Computed values

Calculations on H2 adsorbed on a full inhibitor layer of butanethiol (bound by BuSH → C4H9* + S* + ½ H2; 2.7 per nm²) on clean (110) facet of W (slab cell with a surface area of 1.48 nm²) with r2SCAN+rVV10 yield a nearest-neighbor distance from the molecule's H to surface S of 3.15 Å and a total Bader charge of the adsorbed molecule of -0.01 e.